First-principles data

* tetragonal TlK2BrF4 in P4/mmm: r2SCAN meta-GGA D_calc 4.91 g/cm3, E_coh 3.36 eV/atom
* trigonal NiVSb2 in P-3m1: r2SCAN+rVV10 D_calc 7.77 g/cm3, E_coh 4.06 eV/atom, DOS at E_F 0.66 per eV per atom
* Ag(BF4)F in P4/n: r2SCAN meta-GGA D_calc 4.01 g/cm3, energy relative to competing phases -43 meV per atom, E_coh 4.25 eV/atom
* orthorhombic silver copper sulfide in Cmcm: r2SCAN meta-GGA D_calc 6.14 g/cm3, energy relative to competing phases 17 meV per atom, E_coh 3.42 eV/atom; vs lab value: density 6.33 g/cm³ (stromeyerite, calculated from X-ray cell)
* orthorhombic TaO2I in Cmcm: r2SCAN meta-GGA D_calc 7.15 g/cm3, energy relative to competing phases -18 meV per atom, E_coh 6.04 eV/atom
* orthorhombic BiLu2LaO6 in Pmc2_1: r2SCAN meta-GGA D_calc 9.06 g/cm3, energy relative to competing phases 36 meV per atom, E_coh 6.36 eV/atom
* orthorhombic AgHoSe2 in P2_12_12_1: r2SCAN meta-GGA D_calc 7.28 g/cm3, energy relative to competing phases 9 meV per atom; vs lab value: density 7.17 g/cm³ (orthorhombic, AgErSe2 type, X-ray)
* orthorhombic Mg10Ba3Cs4P10 in Immm: LAK D_calc 3.38 g/cm3, energy relative to competing phases 37 meV per atom
* rhombohedral Mn3CaO6 in R-3: r2SCAN meta-GGA D_calc 4.65 g/cm3, energy relative to competing phases 56 meV per atom, E_coh 5.20 eV/atom
* Cr3Ge in Pm-3n: r2SCAN meta-GGA D_calc 7.43 g/cm3, E_coh 3.56 eV/atom, DOS at E_F 0.61 per eV per atom; vs lab value: density 7.28 g/cm³ (cubic)
* orthorhombic OsNiTi2P2 in Pmc2_1: r2SCAN meta-GGA D_calc 8.59 g/cm3, energy relative to competing phases -5 meV per atom, E_coh 5.86 eV/atom, DOS at E_F 0.18 per eV per atom
* tetragonal CuGdLiI5 in I-4: r2SCAN meta-GGA D_calc 4.93 g/cm3, energy relative to competing phases 66 meV per atom, E_coh 3.12 eV/atom
* orthorhombic lithium chromium titanate in Imma: r2SCAN meta-GGA D_calc 3.97 g/cm3, energy relative to competing phases -8 meV per atom, E_coh 5.84 eV/atom
* TaMoTe2Se2 in P-6m2: r2SCAN+rVV10 D_calc 7.97 g/cm3, energy relative to competing phases 1 meV per atom, E_coh 4.75 eV/atom, DOS at E_F 0.36 per eV per atom
* rhombohedral FeLi2O3 in R3: r2SCAN+U D_calc 3.78 g/cm3, energy relative to competing phases 71 meV per atom
* tetragonal SnBa4S5 in I4: r2SCAN+rVV10 D_calc 4.39 g/cm3, energy relative to competing phases 41 meV per atom, E_coh 4.82 eV/atom